{"compound": "fluorine-on-oxygen substitutional defect in amorphous indium-gallium-zinc oxide (In:Ga:Zn molar ratio of 1:4:1)", "system": "O site, originally CN = 3 with r(O–Ga) = 1.81, 1.91 Å and r(O–In) = 2.12 Å, E_C − E_F = 0, w.r.t. ½F2 and ½O2", "method": "HSE06 (relaxed in HSE06)", "remark": "a learned potential made the glass; not checked against measurements; one site in one model", "formation energy at charge +1 [eV]": -0.97}
{"compound": "reaction Ti(cyclo[CCHCHCHCH])(N(CH3)2)3* → Ti(N(CH3)2)3* + cyclo[CCHCHCHCH]* on Si/Ti-terminated C54-TiSi2(131) (axes a < b < c)", "method": "optB88-vdW//rev-vdW-DF2", "remark": "the same calculation in rev-vdW-DF2 missed its lab check; an adsorbate's ring lies on the surface, and has nearly left its metal; the barrier may be too low, as DFT didn't follow the whole path", "energy barrier for the surface reaction from the adsorbed initial state [eV]": 0.57}
{"compound": "theta-alumina", "space_group": "C2/m", "system": "H–vacancy defect pair (H_i–Vac_O), charge +1, at a 3-fold site of O, Cs symmetry, local vibrational mode: the only one, mainly a stretch of Al-H", "method": "HSE06 at r²SCAN's lattice", "remark": "the H fills the vacancy", "vibrational frequency in the harmonic approximation [cm⁻¹]": 1535}
{"compound": "transition state of the gas-phase reaction Hf(N(CH3)2)3Cp + SiH(NH2)3 → HfH(N(CH3)2)3 + Si(NH2)3(cyclo[CHCHCHCHCH])", "system": "singlet path; second reactant: a molecular model of a hydride on nitride; surface modeled: silicon nitride", "method": "ωB97X-D3(BJ)", "remark": "another of the model's groups binds in the highest saddle, which may lie too low", "length of the breaking Hf–C bond [Å]": 2.75, "bond order (Mayer) of the Hf–C bond undergoing cleavage": 0.38, "length of the breaking Si–H bond [Å]": 1.63, "bond order (Mayer) of the Si–H bond undergoing cleavage": 0.58, "r_Hf–H (forming bond) [Å]": 2.11, "MBO(Hf···H) for the bond being formed": 0.38}